Calculated properties

| Formula | Space group | System | Method | Remark | Result | expt. |
|---|---|---|---|---|---|---|
| intermetallic Nb2MoZn | P4/mmm, no. 123 | Zn-site Cu, dopant: Cu, 10% | GGA-PBEsol | - | average DOS within approximately ±0.4 eV of the Fermi level 0.583 states/eV per atom | - |
| ScPtAgZn | F-43m | (110) surface, 11.3 Å film | r2SCAN+rVV10+SOC | - | surface formation energy 1.41 J/m² | - |
| SrWO4 (strontium tungsten oxide) | C2/c, no. 15 | W-site Ga, site fraction 1/4 | r2SCAN meta-GGA | - | total spin moment ms of the cell 3 μB; largest local magnetic moment (spin contribution) 0.706 μB | - |
| Y5As3 (yttrium arsenide) | P-31m, no. 162 | As-site Pb, site fraction 1/18 | r2SCAN meta-GGA | - | average DOS within approximately ±0.4 eV of the Fermi level 0.669 states/eV per atom | - |
| Pt(110) surface | I4/mmm, no. 139 | 21.3 Å thick | SevenNet-l3i5 (machine-learned potential) | - | surface formation energy 1.34 J/m² | Pt (phase not stated): mean surface energy = 2.28 J/m² (at melting point) |
| intermetallic TiRh3(10-10) surface | P63/mmc, no. 194 | 9.4 Å thick | rev-vdW-DF2 | - | calculated electronic band gap 0.00 eV | bulk TiRh3 (Pm-3m): band gap = 0 eV (a metal, no gap) |
| AuHf4GeN2(11-20) surface | P-6m2, no. 187 | 8.0 Å thick | MACE-MPA-0 (machine-learned potential) | - | surface formation energy 1.53 J/m² | - |
| Zr5C2N3(110) surface | I4/mmm, no. 139 | 9.2 Å thick | DFT-LDA | - | average DOS within approximately ±0.2 eV of the Fermi level 0.218 states/eV per atom | - |
| Na2CrF4 (sodium chromium fluoride) | P21/c, no. 14 | (010) facet, 9.4 Å thick | HSE06 hybrid DFT | - | calculated electronic band gap 3.28 eV | - |
| Co8Pd | I4/mmm | - | PBEsol+DMFT | - | largest persistent d-electron local moment in the paramagnet 0.864 μB; largest unscreened (instantaneous) d-shell local moment 1.647 μB | - |
| HfZr2TiS8 (hafnium zirconium titanium sulfide) | Pm, no. 6 | ultrathin sheet, 1L nanosheet | HSE06+D3 | - | calculated minimum direct band gap 1.577 eV | - |
| CsZnAs | C2/m | - | GGA-PBEsol | doubtful | conduction-band effective mass 0.20 m_0 | - |
| NiAs-type MgTe | P63/mmc | Rh substituting for Mg, 1 in 18 | r2SCAN meta-GGA | - | calculated largest spacing between adjacent energy levels near the Fermi level 0.321 eV; calculated energy gap between occupied and unoccupied states 0.000 eV | undoped MgTe (phase not stated): band gap = 3.5 eV (approximate value) |
| FeCo5 | P-62m | (10-10) surface, 14.8 Å film | GGA-PBEsol | - | ⟨dNN⟩ 2.403 Å; distance between the top and bottom atomic planes of the slab 13.38 Å; minimum interatomic distance 2.342 Å | - |
| HfMoWO9 (hafnium molybdenum tungsten oxide) | P4mm, no. 99 | - | r2SCAN meta-GGA | - | atomic volume 14.8 Å^3/atom | - |
| intermetallic CaMgPt2Al(100) surface | I-4m2, no. 119 | 10.2 Å thick | r2SCAN+D3(BJ) | doubtful | average DOS within approximately ±0.2 eV of the Fermi level 0.383 states/eV per atom | - |
| intermetallic Mg5PbNb2Ir8 | Fmm2, no. 42 | dopants close together | r2SCAN+SOC | doubtful: the average over energy may be far from the value at the Fermi level itself, and can even change the other way | average DOS within approximately ±0.4 eV of the Fermi level 0.329 states/eV per atom | - |
| Mg2IrAl3 | P63/mmc | - | HSEsol | - | average DOS within approximately ±0.4 eV of the Fermi level 0.329 states/eV per atom | - |
| MAX-phase GaV2C(11-20) surface | - | 4.4 Å thick | GAM | - | work function 4.05 eV | - |
| W2Fe3Si (tungsten iron silicide) | P63/mmc, no. 194 | - | rev-vdW-DF2 | - | average DOS within approximately ±0.4 eV of the Fermi level 1.139 states/eV per atom; DOS spin polarization near EF -28.68 %; largest local magnetic moment (spin contribution) 1.277 μB | - |
| AlZr3C2 MAX phase | - | Al-site Ru, site fraction 1/6 | r2SCAN+SOC | - | average DOS within approximately ±0.4 eV of the Fermi level 0.338 states/eV per atom | - |
| intermetallic Ba2PdCuAl6 | R-3m, no. 166 | - | TPSS | - | average DOS within approximately ±0.4 eV of the Fermi level 0.307 states/eV per atom | - |
| Zn2HfGeO6 | R3 | - | HSE06 hybrid DFT | doubtful | hole conductivity effective mass (directional harmonic mean) 1.287 m_0 | - |
| RbEuO2 (rubidium europium oxide) | R-3m, no. 166 | neutral Eu vacancy defect, 28-atom host supercell, chemical potentials taken from the elemental phases | GGA-PBEsol | - | E_f 8.22 eV | - |